gaseous GeH3(iPr) (name: isopropylgermane) was studied in ωB97M-V//ωB97X-D3(BJ), where its cation energy change on optimisation from the neutral molecule's geometry equals -0.99 eV.
one Rh atom on free-standing monolayer 1H-WS2 with two neighbouring empty S columns was studied in rev-vdW-DF2 on r2SCAN+rVV10 geometries (remark: not checked against measurements), where its cross-layer diffusion barrier starting at the landing site equals 2.06 eV.
an unsupported (010) nanosheet comprising 5 cationic layers of antipolar Pbca-HfO2 (10.0 x 5.2 x 5.0 Å reference cell for hkl, uncovered surfaces) was studied in LDA on r2SCAN+rVV10 geometries (remark: not checked against measurements), where its surface formation energy (mean of both faces) equals 2.0 J/m², its ΔE vs. bulk monoclinic (P21/c) equals 668.9 meV per cation, its ΔE_bulk of the parent phase relative to the m-phase (P21/c) equals 28.9 meV per cation and its magnitude of the vacuum potential step across the slab equals 0.00 eV.
An In atom (with a share of the trapped electrons; neighbours O at 2.14 and 2.33 Å; nearest metal Zn at 3.24 Å; 2.86 Å from the defect) at interstitial H (charge -1; as a hydroxyl; nearest metals Ga at 2.3 Å, In at 2.8 Å, In at 2.9 Å, In at 3.2 Å and In at 3.3 Å) in glassy InGaZnO4 was studied in r2SCAN meta-GGA (remark: not checked against measurements; a learned potential made the glass; it may ionize in a larger cell; metals trap two of the electrons, and in HSE06 such forms are almost never as stable as charge +1; without the cell's charged background, about 0.2 eV higher per unit of positive charge; with the core hole its sign may differ), where its In 1s binding energy shift in the initial-state approximation, relative to the In mean in the pristine film equals -0.07 eV and its ΔE_B(In 1s, initial state) with respect to the same site in the defect-free cell equals -0.67 eV.
Within r2SCAN-D4//PBE0-D3(BJ), the gas-phase reaction AlH2(hmds) → AlH + SiMe3(NHSiMe3) (hmds: bis(trimethylsilyl)amido) (remark: not checked against measurements) is found to have an enthalpy of activation at 298 K (one step) of 274.8 kJ/mol.
a single gas-phase pair of neutral Ca and Sn atoms (ΔE = E_pair − ΣE_atom, lowest electronic state identified) was studied in scalar-relativistic ωB97M-V (remark: not checked against measurements), where its potential energy of interaction with the atoms 0.6 Å apart equals 1015.6 eV, its potential energy of interaction with the atoms 0.7 Å apart equals 594.1 eV, its potential energy of interaction with the atoms 0.8 Å apart equals 366.9 eV, its potential energy of interaction with the atoms 0.9 Å apart equals 239.2 eV, its potential energy of interaction with the atoms 1 Å apart equals 161.6 eV and its potential energy of interaction with the atoms 1.1 Å apart equals 111.4 eV.
Within PBE0-D3(BJ)//ωB97X-D3(BJ), the gas-phase dissociation GeF4(NMe3) → GeF4 + NMe3 (remark: not checked against measurements) is found to have a BDE at 0 K of 0.93 eV.
the gas-phase reaction InH2(iPr) → InH2 + iPr was studied in a collision-limit estimate on PBE0-D3(BJ) (remark: not checked against measurements), where its common logarithm of an upper bound on the high-pressure-limit rate constant in s⁻¹ at 200 °C equals -5.1, its common logarithm of an upper bound on the high-pressure-limit rate constant in s⁻¹ at 300 °C equals -1.1 and its common logarithm of an upper bound on the high-pressure-limit rate constant in s⁻¹ at 400 °C equals 1.8.